| formula | space group | system | functional | N(E) within ~0.2 eV of E_F [states/eV per atom] |
|---|---|---|---|---|
| NiY2N2 | I4/mmm | - | LDA | 0.242 |
| ZnHf3O | Cmcm | (110) facet, 6.4 Å slab | r2SCAN+D3(BJ)-ATM | 0.981 |